{"formula": "Ca2Pd3AgAs4", "sg": "P-4m2", "xc": "r2SCAN+D3(BJ)-ATM+SOC", "density of states within about 0.4 eV of the Fermi energy [states/eV per atom]": 0.342}
{"formula": "Cr6 P4 Ti1", "sg": "P-6m2", "xc": "DFT-r2SCAN", "density of states within about 0.4 eV of the Fermi energy [states/eV per atom]": 0.932}
{"formula": "Au2 Cu3", "sg": "P4/m", "xc": "DFT-r2SCAN", "density of states within about 0.4 eV of the Fermi energy [states/eV per atom]": 0.275}
{"formula": "B1 Ca1 Pt3", "sg": "P-6m2", "case": "Hᵢ×, simulation box of 30 atoms", "xc": "DFT (LDA)", "density of states within about 0.4 eV of the Fermi energy [states/eV per atom]": 0.248}
{"formula": "EuRu2P2", "sg": "I4/mmm", "xc": "HISS", "density of states within about 0.4 eV of the Fermi energy [states/eV per atom]": 0.242, "DOS spin polarization near E_F [%]": 13.07, "maximum site-projected spin moment [Bohr magnetons]": 6.928}
{"formula": "Hf2Pd9Bi", "sg": "P4/mmm", "case": "neutral C interstitial, 24-atom cell", "xc": "DFT-r2SCAN", "max. displacement of host atoms [Å]": 0.178}
{"formula": "kotulskite (palladium monotelluride)", "case": "(10-10) slab, film thickness 3.6 Å", "xc": "rev-vdW-DF2", "workfunction [eV]": 4.88}
{"formula": "Hf2Pt", "sg": "Fd-3m", "case": "Sc substituting for Hf (14-fold site), 1 in 16", "xc": "MACE-MPA-0 (machine-learned potential)", "substitutional energy [eV]": -0.27}
{"formula": "ScCl (scandium(I) chloride)", "sg": "R-3m", "case": "two-dimensional structure, 1L", "xc": "r2SCAN+rVV10", "workfunction [eV]": 4.41}
{"formula": "C1 Cr1 N2 Ti2", "sg": "Immm", "case": "(010) slab, film thickness 8.3 Å", "xc": "MS-B86bl", "workfunction [eV]": 3.29}
{"formula": "Al5 Co4 Pd1", "sg": "P4/mmm", "xc": "DFT-HSE06", "remark": "doubtful: it includes the strain energy of another functional's geometry", "E_form [eV atom⁻¹]": -0.56}
{"formula": "K1 Na1 O6 Ru2", "sg": "C2/c", "xc": "PBEsol+DMFT", "remark": "not the ground state", "largest local d moment surviving at long times in the paramagnet [Bohr magnetons]": 0.710, "maximum equal-time d-shell moment [Bohr magnetons]": 1.570}
{"formula": "As6 Co6 Mn1 Ti2", "sg": "R-3", "xc": "DFT-r2SCAN", "calculated density [g/cc]": 7.199, "average nearest-neighbor distance ⟨d_NN⟩ [Å]": 2.339, "a-axis length [Å]": 6.581, "unit-cell parameter c [Å]": 17.59, "average distance from Ti to its 6 nearest neighbors [Å]": 2.608, "average distance from Mn to its 6 nearest neighbors [Å]": 2.818}
{"formula": "Ca1 In4 Mn1 Se8", "sg": "R3m", "case": "As(Se) (next to 4 In), on 1 of 16 sublattice sites", "xc": "DFT (LDA)", "density of states within about 0.4 eV of the Fermi energy [states/eV per atom]": 0.187, "DOS spin polarization near E_F [%]": 76.16, "total spin moment per cell [Bohr magnetons]": 8.893, "maximum site-projected spin moment [Bohr magnetons]": 4.427}
{"formula": "C4 Ge2 Pb2 Si3 Sn1", "sg": "P1", "xc": "DFT-r2SCAN", "average distance from Pb to its 4 nearest neighbors [Å]": 2.584}
{"formula": "Al1 Mo2 W1", "sg": "P4₂/mmc", "xc": "DFT-r2SCAN", "a-axis length [Å]": 4.933, "unit-cell parameter c [Å]": 4.998, "calculated density [g/cc]": 11.00, "average nearest-neighbor distance ⟨d_NN⟩ [Å]": 2.546, "average distance from Al to its 12 nearest neighbors [Å]": 2.770}
{"formula": "Al3 Ru6 Ta1 Ti2", "sg": "P-3m1", "case": "(10-10) slab, film thickness 11.1 Å", "xc": "vdW-DF2", "remark": "doubtful: it includes the strain energy of another functional's geometry", "E_surf [J/m2]": 2.07}
{"formula": "CaGeN", "sg": "P4/nmm", "case": "neutral Ge-on-Ca antisite, 24-atom cell", "xc": "vdW-DF3-opt1", "density of states within about 0.4 eV of the Fermi energy [states/eV per atom]": 0.169}
{"formula": "ZrI4", "sg": "C2/c", "xc": "r2SCAN+D3(BJ)", "a-axis length [Å]": 11.90, "lattice constant b [Å]": 11.91, "unit-cell parameter c [Å]": 13.03}
{"formula": "Pb4SSe2Te", "sg": "P4/mmm", "xc": "DFT-r2SCAN", "average volume per atom [Å³ per atom]": 30.2}
{"formula": "L21 HfCo₂Sn", "case": "Ni(Co), on 1 of 16 sublattice sites", "xc": "DFT-r2SCAN", "density of states within about 0.4 eV of the Fermi energy [states/eV per atom]": 0.175, "DOS spin polarization near E_F [%]": 65.86, "maximum site-projected spin moment [Bohr magnetons]": 1.323}
{"formula": "C7 Ta4 Ti3", "sg": "R3m", "xc": "PET-MAD-S 1.6 (machine-learned potential)", "E_form [eV atom⁻¹]": -0.90}
{"formula": "C1 Sb1 Ti2", "sg": "R-3m", "case": "B(C), on 1 of 7 sublattice sites", "xc": "HSEsol", "density of states within about 0.4 eV of the Fermi energy [states/eV per atom]": 0.603}
{"formula": "Nb6Mo6Pb2SiGe", "sg": "R3", "xc": "WC", "density of states within about 0.4 eV of the Fermi energy [states/eV per atom]": 0.495}
{"formula": "Cd7 S6 Se2 Zn1", "sg": "P3m1", "case": "V(Se)× (next to 4 Cd), 48-atom cell, chemical potentials of the pure elements", "xc": "PBEsol+D3(BJ)", "remark": "doubtful: it includes the strain energy of another functional's geometry", "formation energy [eV]": 3.00}
{"formula": "AlB2-type ScZn₂", "case": "(11-20) slab, film thickness 4.3 Å", "xc": "DFT-PBEsol", "calculated band-gap energy [eV]": 0.00}
{"formula": "AgGaP2Se5S", "sg": "P1", "xc": "r2SCAN+D3(BJ)", "m_h* (harmonic average over directions) [m_0]": 0.705, "median energy of optical transitions [eV]": 4.818, "E_mix (ref. AgGaP₂S₆ and AgGaP₂Se₆, both C2) [meV per atom]": 1.994}
{"formula": "CaWO₄ (calcium wolframate)", "sg": "P2/c", "case": "V(W)×, simulation box of 24 atoms", "xc": "DD-r2SCANH", "calculated largest E_g near the Fermi energy [eV]": 5.421, "calculated highest occupied to lowest unoccupied eigenvalue gap [eV]": 5.421}
{"formula": "Au1 Br4 I1 K2", "sg": "C2/m", "xc": "r2SCAN+rVV10", "remark": "doubtful: it includes the strain energy of another functional's geometry", "E_mix (ref. K₂AuI₅ and K₂AuBr₅, both C2/m) [meV per atom]": 3.687}
{"formula": "Ga₂Te₅ (digallium pentatelluride)", "sg": "Cmc2₁", "xc": "PET-OMAD-S+D3(BJ) (machine-learned potential)", "E_form [eV atom⁻¹]": -0.18}
{"formula": "Nb5 S2", "sg": "P-1", "case": "V(Nb)× (13-fold site), simulation box of 28 atoms", "xc": "DFT-PBEsol", "density of states within about 0.4 eV of the Fermi energy [states/eV per atom]": 0.703}
{"formula": "Pb3SnO6", "sg": "R-3", "xc": "HSEsol", "calculated min. direct gap [eV]": 2.513}